Relaxed structures from a DFT study of interstitial N at the Si core of the basal 30° Shockley partial in SiC (P63mc)

They can include metastable forms and reference structures, such as a clean host or a free molecule. Learned potentials proposed many of the starting structures, and made any amorphous part.

The defect in the dipole's cell (C448NSi448, charge +3), relaxed in r2SCAN:
897
Lattice="19.1785 -20.1684 -0.681 18.2296 20.1684 0.7312 0 0 12.3107" pbc="T T T"
C 20.677 -0.315 0.044
Si 17.132 0.312 0.05
C 15.388 -0.331 0.1
C 25.758 -0.213 0.105
Si 11.864 0.265 0.054
C 17.281 -17.958 0.173
Si 20.844 -17.331 0.186
C 20.891 -15.441 0.241
Si 19.122 -14.807 0.249
Si 19.093 -4.733 0.242
C 19.039 -2.837 0.176
C 24.429 -2.77 0.225
Si 15.482 -2.22 0.204
Si 20.793 -2.204 0.159
C 15.559 -15.435 0.268
C 19.143 -12.913 0.285
C 24.503 -12.923 0.314
Si 15.591 -12.285 0.317
Si 20.929 -12.289 0.289
C 15.593 -10.405 0.323
C 20.933 -10.396 0.305
Si 17.37 -9.772 0.303
Si 22.713 -9.764 0.329
C 17.36 -7.88 0.29
C 22.704 -7.859 0.328
Si 15.58 -7.262 0.303
Si 20.912 -7.248 0.293
C 15.559 -5.378 0.279
C 20.89 -5.356 0.257
Si 13.777 -4.757 0.317
Si 24.467 -4.705 0.301
C 13.737 -2.865 0.283
Si 10.247 -2.32 0.34
Si 26.23 -2.228 0.301
C 13.809 -12.906 0.354
C 10.258 -10.397 0.426
C 26.289 -10.398 0.388
Si 12.038 -9.774 0.374
C 12.033 -7.896 0.358
Si 10.252 -7.287 0.418
Si 26.285 -7.218 0.398
C 10.248 -5.417 0.424
C 26.284 -5.281 0.373
Si 28.072 -9.77 0.452
C 28.068 -7.846 0.477
Si 8.478 -4.787 0.497
Si 29.901 -4.705 0.537
C 8.485 -2.909 0.536
C 27.056 0.069 0.501
C 31.674 -5.341 0.589
C 29.946 -2.777 0.587
Si 5.002 -2.223 0.647
Si 8.667 0.247 0.593
C 3.222 -2.846 0.66
Si 31.788 -2.198 0.675
C 5.076 -0.328 0.746
C 31.925 -0.302 0.811
Si 3.332 0.312 0.771
Si 35.446 0.322 0.82
Si 30.238 0.36 0.893
C 3.429 2.203 0.867
Si 7.052 2.787 0.937
Si 33.764 2.851 0.938
C 8.847 2.115 0.991
C 30.234 2.232 0.986
C 7.091 4.687 0.996
Si 5.306 5.339 0.962
Si 7.113 7.859 1.042
Si 28.518 2.963 1.123
Si 10.697 5.297 1.125
Si 32.032 5.38 1.052
C 10.689 7.215 1.126
C 28.499 4.809 1.154
Si 26.715 5.415 1.245
C 26.712 7.285 1.234
Si 12.472 7.852 1.208
Si 28.489 7.906 1.17
C 12.464 9.758 1.216
Si 24.926 10.398 1.23
C 24.93 12.276 1.224
Si 12.476 12.92 1.245
C 24.967 2.244 1.346
C 12.496 4.685 1.263
C 23.176 4.753 1.337
Si 16.071 5.351 1.336
C 16.051 7.248 1.288
C 21.383 7.264 1.317
Si 17.825 7.877 1.31
Si 23.152 7.895 1.291
C 17.818 9.766 1.295
C 23.151 9.771 1.269
Si 14.249 10.389 1.262
Si 19.597 10.399 1.295
C 14.253 12.295 1.279
C 19.605 12.291 1.299
Si 17.831 12.913 1.307
Si 23.16 12.907 1.27
C 17.856 14.804 1.334
C 23.175 14.789 1.3
Si 16.09 15.434 1.331
Si 21.414 15.429 1.334
C 14.336 2.19 1.433
Si 12.519 2.786 1.361
Si 17.904 2.839 1.444
Si 23.191 2.879 1.398
C 17.861 4.727 1.37
Si 21.393 5.378 1.356
C 16.139 17.333 1.386
Si 17.936 17.962 1.407
C 19.697 2.215 1.452
C 18.015 19.858 1.483
C 18.045 -0.324 1.598
C 23.231 -0.309 1.621
Si 14.443 0.298 1.612
Si 19.781 0.322 1.57
Si 24.893 0.376 1.617
C 19.938 -17.959 1.709
Si 18.181 -17.326 1.724
C 16.385 -2.849 1.744
C 21.71 -2.831 1.721
Si 18.135 -2.213 1.704
Si 23.46 -2.188 1.743
C 12.658 -0.353 1.702
C 18.221 -15.439 1.781
Si 16.458 -14.801 1.81
Si 21.798 -14.814 1.791
C 16.474 -12.913 1.846
C 21.821 -12.914 1.826
Si 18.257 -12.288 1.829
C 18.26 -10.401 1.84
Si 20.039 -9.769 1.842
C 14.693 -7.884 1.85
C 20.029 -7.872 1.834
Si 18.243 -7.255 1.824
C 18.22 -5.367 1.792
C 23.577 -5.33 1.836
Si 16.433 -4.741 1.802
Si 21.765 -4.726 1.793
Si 12.823 -2.235 1.814
Si 12.928 -12.274 1.906
Si 23.609 -12.294 1.851
C 12.928 -10.403 1.903
C 23.611 -10.393 1.873
Si 14.703 -9.771 1.865
Si 25.394 -9.763 1.918
C 25.388 -7.842 1.926
Si 12.912 -7.267 1.885
Si 23.593 -7.236 1.871
C 12.892 -5.383 1.871
Si 11.111 -4.76 1.946
Si 27.191 -4.682 1.933
C 27.203 -2.736 1.873
Si 9.364 -9.776 1.974
C 9.362 -7.904 1.963
Si 7.59 -7.278 2.023
Si 28.97 -7.232 2.034
C 7.598 -5.404 2.046
C 28.978 -5.312 2.046
C 11.064 -2.835 1.954
Si 5.84 -4.752 2.104
Si 7.666 -2.26 2.117
Si 29.052 -2.171 2.127
Si 32.592 -4.729 2.152
C 5.877 -2.858 2.161
C 32.641 -2.828 2.212
Si 2.355 -2.21 2.21
C 7.828 -0.369 2.196
Si 34.451 -2.205 2.253
C 2.425 -0.315 2.287
C 29.231 -0.279 2.34
C 34.543 -0.309 2.347
Si 0.679 0.319 2.306
Si 6.029 0.287 2.275
Si 27.543 0.468 2.322
Si 32.807 0.333 2.378
C 6.128 2.175 2.443
Si 4.35 2.821 2.425
C 32.865 2.218 2.471
Si 31.128 2.87 2.537
C 4.397 4.715 2.484
C 27.603 2.301 2.641
Si 9.78 2.727 2.622
C 9.791 4.647 2.627
C 31.133 4.746 2.594
Si 8.002 5.309 2.559
C 8.008 7.225 2.586
Si 29.38 5.417 2.68
C 29.378 7.285 2.699
Si 9.793 7.848 2.655
C 9.787 9.76 2.681
Si 11.571 10.39 2.746
Si 25.838 2.92 2.831
C 25.828 4.779 2.803
Si 13.391 5.33 2.804
C 13.374 7.233 2.763
C 24.045 7.276 2.828
Si 15.152 7.866 2.814
Si 25.817 7.901 2.779
C 15.143 9.761 2.808
C 20.486 9.77 2.833
C 25.817 9.77 2.76
Si 16.926 10.394 2.831
Si 22.262 10.401 2.812
C 11.571 12.304 2.769
C 16.933 12.291 2.841
C 22.269 12.287 2.812
Si 15.157 12.912 2.828
Si 20.498 12.913 2.839
C 11.605 2.136 2.902
C 15.188 4.715 2.875
C 20.522 4.737 2.908
Si 18.736 5.364 2.901
Si 24.047 5.399 2.856
C 18.719 7.256 2.857
Si 20.49 7.887 2.853
C 15.182 14.808 2.855
C 20.519 14.8 2.867
Si 18.755 15.434 2.883
C 18.799 17.328 2.937
C 17.03 2.206 2.992
C 22.34 2.231 2.965
Si 15.23 2.825 2.962
Si 20.554 2.854 2.978
C 15.395 -0.336 3.145
C 20.663 -0.316 3.147
C 26.015 -0.264 3.102
Si 17.134 0.311 3.11
Si 22.382 0.343 3.127
Si 20.792 -2.204 3.244
C 17.28 -17.957 3.253
Si 20.847 -17.331 3.261
C 15.559 -15.435 3.346
C 20.893 -15.441 3.319
Si 19.123 -14.806 3.326
C 20.891 -5.355 3.339
Si 19.093 -4.733 3.322
C 13.737 -2.869 3.34
C 19.038 -2.838 3.259
C 24.43 -2.796 3.297
Si 15.482 -2.224 3.27
Si 26.206 -2.151 3.34
Si 11.787 0.254 3.302
C 13.809 -12.908 3.432
C 19.144 -12.912 3.362
C 24.501 -12.921 3.392
Si 15.591 -12.285 3.393
Si 20.93 -12.289 3.366
C 15.593 -10.405 3.397
C 20.933 -10.396 3.383
Si 12.037 -9.776 3.449
Si 17.37 -9.772 3.38
Si 22.714 -9.765 3.406
C 12.032 -7.897 3.435
C 17.361 -7.881 3.367
C 22.705 -7.859 3.406
Si 15.58 -7.263 3.38
Si 20.913 -7.248 3.373
C 15.559 -5.379 3.354
Si 13.778 -4.76 3.39
Si 24.466 -4.703 3.379
C 10.257 -10.397 3.503
C 26.288 -10.399 3.466
Si 28.072 -9.772 3.53
Si 10.252 -7.288 3.486
Si 26.283 -7.223 3.479
C 10.247 -5.42 3.494
C 26.277 -5.303 3.453
C 28.068 -7.851 3.555
Si 8.476 -4.792 3.585
Si 29.899 -4.71 3.618
C 8.473 -2.92 3.647
Si 10.227 -2.318 3.601
C 31.673 -5.348 3.667
C 3.224 -2.846 3.732
C 29.936 -2.8 3.667
Si 5.004 -2.223 3.716
Si 31.762 -2.196 3.751
C 5.087 -0.328 3.789
Si 3.338 0.312 3.828
Si 8.594 0.262 3.842
C 31.861 -0.297 3.884
Si 35.44 0.322 3.9
Si 30.132 0.363 3.911
C 3.433 2.203 3.942
Si 7.038 2.803 4.022
Si 33.761 2.852 4.018
Si 5.303 5.344 4.04
C 8.812 2.139 4.087
C 30.214 2.235 4.066
C 7.083 4.697 4.075
Si 32.031 5.379 4.129
Si 7.112 7.859 4.12
C 10.216 -0.509 4.164
Si 28.49 2.912 4.169
C 28.479 4.773 4.223
Si 10.698 5.297 4.199
C 10.69 7.215 4.202
Si 28.487 7.905 4.246
C 12.501 4.69 4.335
Si 26.708 5.413 4.319
C 26.711 7.283 4.312
Si 12.472 7.851 4.286
C 12.465 9.756 4.295
C 23.151 9.772 4.346
Si 14.25 10.388 4.34
Si 24.926 10.398 4.306
C 24.93 12.277 4.3
Si 12.476 12.918 4.323
Si 23.16 12.907 4.346
C 24.992 2.263 4.412
Si 12.532 2.796 4.432
C 17.859 4.726 4.448
C 23.18 4.754 4.414
Si 16.069 5.35 4.414
Si 21.395 5.378 4.433
C 16.05 7.247 4.366
C 21.384 7.265 4.395
Si 17.825 7.877 4.388
Si 23.151 7.898 4.368
C 17.818 9.766 4.373
Si 19.596 10.399 4.373
C 14.254 12.293 4.357
C 19.605 12.291 4.378
Si 17.831 12.913 4.385
C 17.856 14.804 4.412
C 23.176 14.789 4.372
Si 16.089 15.434 4.409
Si 21.414 15.43 4.409
C 14.353 2.192 4.506
C 19.691 2.216 4.532
Si 17.9 2.838 4.523
Si 23.202 2.877 4.474
C 16.138 17.332 4.465
Si 17.934 17.962 4.485
Si 25.082 0.39 4.583
C 18.011 19.858 4.564
C 18.022 -0.322 4.682
C 23.363 -0.293 4.664
Si 14.528 0.298 4.675
Si 19.764 0.322 4.655
C 19.942 -17.959 4.786
Si 18.184 -17.325 4.799
C 16.374 -2.845 4.823
C 21.727 -2.82 4.798
Si 18.128 -2.211 4.784
Si 23.491 -2.186 4.805
C 12.842 -0.368 4.759
C 18.222 -15.438 4.858
Si 16.459 -14.799 4.886
Si 21.795 -14.81 4.87
C 16.474 -12.911 4.923
C 21.819 -12.912 4.904
Si 18.257 -12.287 4.907
Si 23.608 -12.294 4.929
C 18.26 -10.401 4.917
Si 14.707 -9.778 4.943
Si 20.039 -9.768 4.92
C 14.704 -7.897 4.928
C 20.028 -7.871 4.912
Si 18.242 -7.254 4.902
C 12.925 -5.422 4.949
C 18.218 -5.366 4.871
C 23.579 -5.333 4.916
Si 16.428 -4.74 4.88
Si 21.774 -4.721 4.871
C 27.19 -2.736 4.929
Si 12.868 -2.262 4.888
Si 12.926 -12.276 4.981
C 12.927 -10.403 4.98
C 23.61 -10.393 4.952
Si 25.393 -9.764 4.997
C 9.365 -7.895 5.04
C 25.387 -7.846 5.008
Si 12.928 -7.287 4.963
Si 23.595 -7.235 4.95
Si 11.151 -4.839 5.021
Si 27.185 -4.677 5
C 11.164 -3.011 5.024
Si 9.365 -9.771 5.051
Si 7.588 -7.279 5.101
Si 28.968 -7.233 5.111
C 7.59 -5.409 5.126
C 28.974 -5.316 5.125
Si 5.83 -4.758 5.183
Si 32.589 -4.728 5.226
C 5.844 -2.872 5.241
Si 7.603 -2.252 5.199
Si 29.021 -2.185 5.192
C 32.635 -2.825 5.284
Si 2.364 -2.21 5.287
Si 34.444 -2.204 5.327
C 7.615 -0.359 5.296
C 2.446 -0.314 5.362
C 29.157 -0.277 5.41
C 34.522 -0.306 5.419
Si 0.691 0.318 5.38
Si 5.932 0.303 5.366
Si 32.776 0.334 5.436
C 6.103 2.189 5.523
C 32.852 2.219 5.545
Si 4.339 2.833 5.505
Si 31.113 2.872 5.605
C 4.391 4.723 5.562
Si 8.003 5.31 5.637
Si 9.798 2.74 5.689
C 9.796 4.655 5.705
C 31.129 4.747 5.669
Si 29.372 5.407 5.747
C 8.008 7.225 5.664
Si 9.793 7.847 5.732
Si 27.599 0.535 5.774
C 27.591 2.325 5.754
C 13.373 7.231 5.842
C 29.375 7.279 5.769
C 9.787 9.759 5.759
C 25.817 9.773 5.837
Si 11.57 10.389 5.824
C 11.57 12.303 5.847
C 10.242 -0.517 5.902
Si 25.818 2.933 5.922
C 25.825 4.787 5.885
Si 13.389 5.326 5.886
Si 24.044 5.403 5.935
C 18.72 7.256 5.934
C 24.044 7.279 5.906
Si 15.152 7.865 5.893
Si 20.49 7.887 5.931
Si 25.816 7.904 5.857
C 15.143 9.76 5.886
C 20.486 9.77 5.911
Si 16.926 10.393 5.908
Si 22.262 10.403 5.89
C 16.933 12.291 5.919
C 22.27 12.289 5.889
Si 15.156 12.912 5.905
Si 20.498 12.914 5.916
C 15.18 14.808 5.932
C 20.521 14.8 5.945
C 11.635 2.155 5.962
C 22.35 2.231 6.034
Si 15.226 2.824 6.043
C 15.186 4.714 5.956
C 20.525 4.737 5.985
Si 18.738 5.364 5.978
Si 18.757 15.434 5.96
C 18.804 17.329 6.013
C 17.028 2.207 6.075
Si 20.561 2.852 6.052
C 20.696 -0.311 6.201
C 26.048 -0.266 6.186
Si 11.863 0.265 6.209
Si 17.127 0.312 6.208
Si 22.433 0.341 6.169
C 17.279 -17.956 6.325
Si 20.845 -17.33 6.34
C 19.045 -2.834 6.332
Si 20.802 -2.2 6.315
C 15.384 -0.331 6.258
C 15.559 -15.433 6.421
C 20.892 -15.44 6.397
Si 19.122 -14.806 6.404
C 19.144 -12.912 6.44
Si 20.929 -12.289 6.445
C 17.36 -7.88 6.446
Si 20.914 -7.246 6.45
C 15.559 -5.378 6.435
C 20.893 -5.352 6.415
Si 19.096 -4.731 6.398
C 13.736 -2.865 6.439
C 24.442 -2.791 6.376
Si 15.481 -2.22 6.361
Si 26.225 -2.163 6.411
C 13.808 -12.906 6.508
C 24.503 -12.923 6.47
Si 15.591 -12.285 6.471
C 15.593 -10.405 6.478
C 20.933 -10.396 6.461
C 26.288 -10.399 6.545
Si 12.037 -9.774 6.528
Si 17.37 -9.771 6.458
Si 22.714 -9.764 6.485
C 12.032 -7.896 6.513
C 22.705 -7.859 6.484
Si 15.579 -7.262 6.458
C 26.28 -5.299 6.532
Si 13.777 -4.757 6.472
Si 24.47 -4.7 6.455
Si 10.247 -2.32 6.496
C 10.257 -10.396 6.578
Si 28.072 -9.771 6.609
C 28.068 -7.851 6.634
Si 10.252 -7.287 6.573
Si 26.284 -7.22 6.557
C 10.248 -5.417 6.579
C 31.672 -5.345 6.743
Si 8.478 -4.787 6.652
Si 29.897 -4.705 6.691
C 8.485 -2.909 6.691
C 29.93 -2.79 6.74
Si 8.667 0.247 6.748
C 3.223 -2.846 6.816
Si 5.002 -2.223 6.803
Si 31.756 -2.196 6.821
C 5.077 -0.328 6.901
Si 3.333 0.313 6.926
C 31.849 -0.294 6.954
Si 35.444 0.324 6.963
Si 30.123 0.375 7.019
C 3.43 2.203 7.023
C 8.847 2.115 7.146
C 30.205 2.247 7.144
Si 7.052 2.787 7.092
Si 33.76 2.854 7.085
Si 5.306 5.339 7.117
C 7.091 4.687 7.151
Si 32.03 5.381 7.202
Si 7.113 7.86 7.198
Si 28.486 2.944 7.284
C 28.482 4.795 7.302
Si 10.696 5.297 7.28
C 10.689 7.215 7.282
Si 28.487 7.908 7.318
C 12.495 4.686 7.419
Si 26.707 5.422 7.4
C 16.051 7.247 7.444
C 26.71 7.29 7.39
Si 12.472 7.852 7.364
Si 23.15 7.899 7.446
C 12.464 9.757 7.372
C 23.15 9.773 7.424
Si 14.249 10.388 7.418
Si 24.926 10.398 7.384
C 14.253 12.294 7.435
C 24.93 12.276 7.379
Si 12.475 12.919 7.399
Si 23.16 12.907 7.426
C 24.986 2.26 7.492
Si 12.519 2.786 7.516
C 17.862 4.727 7.525
C 23.179 4.754 7.492
Si 16.072 5.351 7.491
Si 21.395 5.378 7.511
C 21.383 7.264 7.472
Si 17.826 7.877 7.465
C 17.818 9.766 7.45
Si 19.597 10.399 7.451
C 19.605 12.291 7.455
Si 17.831 12.913 7.462
C 17.856 14.804 7.489
C 23.175 14.789 7.455
Si 16.09 15.434 7.484
Si 21.414 15.429 7.489
C 16.139 17.332 7.536
C 14.335 2.19 7.589
C 19.7 2.216 7.606
Si 17.906 2.84 7.599
Si 23.202 2.876 7.551
Si 17.935 17.962 7.559
C 18.014 19.858 7.632
C 23.35 -0.292 7.722
Si 19.788 0.323 7.719
Si 25.069 0.383 7.661
C 18.049 -0.322 7.751
Si 14.441 0.299 7.768
C 19.938 -17.959 7.863
Si 18.181 -17.325 7.875
C 18.22 -15.438 7.935
Si 21.798 -14.813 7.947
C 18.222 -5.365 7.947
Si 21.774 -4.72 7.948
C 16.387 -2.848 7.899
C 21.727 -2.82 7.875
Si 18.138 -2.211 7.858
Si 23.49 -2.181 7.874
C 12.656 -0.353 7.858
Si 16.458 -14.8 7.962
C 16.474 -12.912 8.001
C 21.821 -12.914 7.981
Si 18.257 -12.287 7.984
Si 23.609 -12.293 8.007
C 18.261 -10.401 7.995
C 23.611 -10.392 8.029
Si 14.704 -9.77 8.02
Si 20.039 -9.768 7.997
C 14.693 -7.883 8.005
C 20.029 -7.871 7.989
Si 12.912 -7.267 8.04
Si 18.244 -7.254 7.979
Si 23.595 -7.233 8.028
C 12.892 -5.383 8.027
C 23.581 -5.33 7.993
Si 16.434 -4.741 7.957
C 27.199 -2.728 8.013
Si 12.822 -2.235 7.97
Si 12.93 -12.269 8.058
C 12.929 -10.399 8.058
Si 9.365 -9.775 8.128
Si 25.394 -9.761 8.076
C 9.363 -7.904 8.117
C 25.389 -7.84 8.087
Si 11.111 -4.76 8.102
Si 27.19 -4.667 8.076
C 11.063 -2.835 8.11
Si 7.59 -7.278 8.178
Si 28.969 -7.23 8.188
C 7.598 -5.404 8.201
C 28.977 -5.31 8.204
Si 5.84 -4.752 8.26
Si 32.592 -4.729 8.299
C 5.877 -2.858 8.317
Si 7.666 -2.26 8.273
Si 29.031 -2.163 8.272
C 32.643 -2.826 8.351
Si 2.356 -2.21 8.364
Si 34.452 -2.204 8.397
C 7.828 -0.369 8.351
C 2.425 -0.314 8.441
Si 6.029 0.287 8.43
C 29.191 -0.265 8.534
C 34.545 -0.307 8.483
Si 0.68 0.32 8.457
Si 32.812 0.337 8.492
C 6.128 2.175 8.598
C 32.86 2.221 8.616
Si 4.35 2.821 8.58
C 4.397 4.715 8.639
Si 31.123 2.878 8.673
C 31.131 4.751 8.747
Si 8.002 5.309 8.715
C 8.008 7.225 8.742
C 27.595 2.37 8.831
Si 9.779 2.727 8.777
C 9.791 4.647 8.783
Si 29.383 5.434 8.816
C 29.379 7.296 8.844
Si 9.793 7.848 8.81
C 9.787 9.76 8.837
C 13.374 7.233 8.919
Si 25.815 7.905 8.936
C 25.816 9.772 8.915
Si 11.571 10.39 8.902
C 11.57 12.305 8.925
Si 25.831 2.937 8.99
C 15.188 4.715 9.031
C 25.822 4.792 8.964
Si 13.392 5.33 8.96
Si 24.044 5.404 9.013
C 18.72 7.255 9.012
C 24.042 7.28 8.984
Si 15.153 7.866 8.97
Si 20.491 7.886 9.009
C 15.144 9.761 8.963
C 20.486 9.769 8.989
Si 16.926 10.394 8.986
Si 22.262 10.402 8.968
C 16.933 12.291 8.996
C 22.269 12.287 8.967
Si 15.157 12.912 8.982
Si 20.498 12.913 8.994
C 15.182 14.808 9.008
C 20.519 14.8 9.022
Si 18.755 15.434 9.037
C 11.604 2.136 9.058
C 17.031 2.206 9.146
C 22.352 2.229 9.113
Si 15.231 2.825 9.116
Si 20.562 2.852 9.13
C 20.525 4.736 9.063
Si 18.738 5.363 9.057
C 18.799 17.329 9.09
C 25.972 -0.266 9.203
Si 22.422 0.339 9.235
Si 27.628 0.554 9.174
C 15.396 -0.335 9.299
C 20.69 -0.313 9.277
Si 17.136 0.311 9.262
C 17.28 -17.957 9.403
Si 20.846 -17.331 9.416
C 19.044 -2.835 9.412
Si 15.482 -2.223 9.424
Si 20.801 -2.201 9.391
C 15.558 -15.434 9.499
C 20.892 -15.441 9.474
Si 19.122 -14.806 9.481
C 19.144 -12.912 9.518
C 24.501 -12.92 9.547
Si 15.591 -12.284 9.548
Si 20.93 -12.289 9.522
C 20.933 -10.396 9.538
Si 17.37 -9.771 9.535
C 17.361 -7.88 9.522
Si 15.58 -7.261 9.535
Si 20.913 -7.246 9.527
C 15.559 -5.378 9.509
C 20.893 -5.353 9.492
Si 13.778 -4.759 9.545
Si 19.095 -4.731 9.476
Si 24.469 -4.695 9.531
C 13.737 -2.869 9.495
C 24.436 -2.79 9.454
Si 26.205 -2.13 9.466
Si 11.787 0.254 9.458
C 13.808 -12.904 9.586
C 15.593 -10.404 9.553
C 26.289 -10.398 9.622
Si 12.038 -9.774 9.605
Si 22.714 -9.764 9.562
C 12.033 -7.896 9.59
C 22.706 -7.857 9.562
Si 10.252 -7.288 9.642
Si 26.286 -7.214 9.636
C 10.246 -5.42 9.649
C 26.284 -5.281 9.613
C 10.258 -10.395 9.658
Si 28.072 -9.77 9.686
C 28.068 -7.847 9.711
Si 8.475 -4.792 9.741
C 31.676 -5.343 9.82
Si 29.905 -4.706 9.765
C 8.473 -2.92 9.802
C 29.953 -2.782 9.815
Si 10.226 -2.318 9.756
C 3.223 -2.846 9.887
Si 5.003 -2.223 9.872
Si 31.791 -2.2 9.894
C 5.086 -0.328 9.944
C 31.943 -0.303 10.018
Si 3.336 0.312 9.983
Si 8.594 0.262 9.998
Si 35.445 0.324 10.045
Si 30.265 0.36 10.023
C 3.432 2.202 10.097
C 8.812 2.139 10.243
C 30.219 2.234 10.222
Si 7.038 2.803 10.177
Si 33.763 2.853 10.164
C 7.083 4.697 10.23
Si 5.303 5.344 10.196
C 10.216 -0.508 10.32
Si 28.51 3.017 10.315
Si 32.032 5.383 10.282
Si 7.112 7.86 10.275
C 28.5 4.843 10.376
Si 10.698 5.297 10.354
C 10.69 7.215 10.358
Si 12.472 7.852 10.441
Si 28.489 7.908 10.401
C 12.501 4.69 10.49
Si 26.708 5.424 10.478
C 16.05 7.247 10.522
C 26.71 7.291 10.469
Si 17.825 7.877 10.543
Si 23.152 7.897 10.525
C 12.465 9.757 10.45
C 17.818 9.766 10.528
C 23.151 9.772 10.503
Si 14.25 10.389 10.495
Si 19.596 10.399 10.528
Si 24.926 10.399 10.462
C 14.254 12.294 10.512
C 19.605 12.291 10.533
C 24.93 12.277 10.456
Si 12.477 12.92 10.476
Si 17.831 12.913 10.54
Si 23.16 12.908 10.501
C 23.176 14.789 10.528
C 24.997 2.249 10.57
Si 12.533 2.796 10.587
Si 23.204 2.871 10.632
C 17.86 4.725 10.603
C 23.182 4.749 10.571
Si 16.07 5.35 10.569
Si 21.396 5.376 10.59
C 21.385 7.263 10.551
C 17.856 14.804 10.567
Si 16.089 15.435 10.562
Si 21.414 15.43 10.564
C 16.138 17.334 10.615
Si 17.935 17.962 10.638
Si 25.021 0.368 10.703
C 14.353 2.192 10.661
C 19.695 2.215 10.683
Si 17.902 2.837 10.676
C 18.013 19.858 10.714
C 18.029 -0.322 10.829
C 23.319 -0.297 10.804
Si 14.529 0.298 10.83
Si 19.775 0.321 10.795
C 19.941 -17.96 10.941
Si 18.13 -2.211 10.935
Si 23.478 -2.179 10.946
C 12.843 -0.368 10.914
Si 18.183 -17.327 10.955
C 18.221 -15.439 11.013
Si 16.458 -14.801 11.041
Si 21.795 -14.81 11.025
C 18.217 -5.365 11.024
Si 16.429 -4.739 11.035
Si 21.77 -4.721 11.026
C 16.376 -2.844 10.977
C 21.723 -2.823 10.954
Si 12.868 -2.262 11.043
C 16.473 -12.912 11.079
C 21.819 -12.911 11.059
Si 12.93 -12.269 11.139
Si 18.257 -12.288 11.062
Si 23.608 -12.294 11.085
C 12.93 -10.399 11.136
C 18.26 -10.401 11.073
C 23.611 -10.392 11.107
Si 14.709 -9.776 11.098
Si 20.038 -9.769 11.074
C 14.705 -7.895 11.083
C 20.028 -7.872 11.066
Si 12.929 -7.287 11.118
Si 18.242 -7.254 11.056
Si 23.594 -7.233 11.106
C 12.925 -5.421 11.104
C 23.58 -5.325 11.071
C 27.22 -2.642 11.099
Si 9.366 -9.772 11.208
Si 25.394 -9.762 11.152
C 9.365 -7.896 11.196
C 25.388 -7.84 11.162
Si 11.151 -4.839 11.176
Si 27.197 -4.658 11.153
C 11.164 -3.011 11.179
Si 7.589 -7.279 11.257
Si 28.968 -7.229 11.265
C 7.59 -5.409 11.281
C 28.978 -5.3 11.279
Si 5.83 -4.758 11.338
Si 29.094 -2.188 11.349
Si 32.593 -4.728 11.381
C 5.844 -2.872 11.396
C 32.645 -2.824 11.438
Si 7.602 -2.252 11.354
Si 2.362 -2.21 11.442
Si 28.011 0.64 11.433
Si 34.456 -2.204 11.481
C 7.615 -0.359 11.451
C 2.444 -0.314 11.517
Si 0.688 0.318 11.536
Si 5.931 0.303 11.522
N 29.518 -0.272 11.574
C 34.55 -0.308 11.573
Si 32.822 0.338 11.595
C 6.103 2.189 11.678
C 32.866 2.22 11.697
Si 4.338 2.832 11.66
C 4.391 4.723 11.717
Si 9.798 2.74 11.845
Si 31.132 2.876 11.763
C 31.134 4.75 11.825
Si 8.004 5.31 11.792
C 8.009 7.225 11.819
C 27.671 2.403 11.896
C 9.796 4.655 11.86
Si 29.386 5.432 11.912
C 29.381 7.295 11.93
Si 9.793 7.848 11.888
C 9.788 9.761 11.914
C 25.835 4.767 12.042
Si 13.389 5.326 12.041
C 13.373 7.231 11.997
Si 15.152 7.866 12.048
Si 25.817 7.906 12.014
C 15.143 9.761 12.041
C 25.818 9.774 11.993
Si 11.57 10.391 11.979
Si 22.262 10.402 12.046
C 11.57 12.309 12.002
C 22.27 12.289 12.045
C 10.242 -0.517 12.058
C 11.635 2.155 12.117
Si 25.85 2.9 12.072
C 15.186 4.714 12.112
C 20.523 4.736 12.14
Si 18.737 5.363 12.133
Si 24.051 5.394 12.092
C 18.72 7.256 12.089
C 24.047 7.273 12.061
Si 20.49 7.886 12.086
C 20.486 9.77 12.066
Si 16.926 10.393 12.064
C 16.933 12.291 12.074
Si 15.157 12.912 12.06
Si 20.498 12.914 12.072
C 15.182 14.809 12.087
C 20.521 14.801 12.1
Si 18.756 15.434 12.115
C 17.029 2.206 12.229
C 22.345 2.228 12.191
Si 15.227 2.824 12.197
Si 20.557 2.852 12.207
C 18.802 17.33 12.168
Si 22.402 0.34 12.323
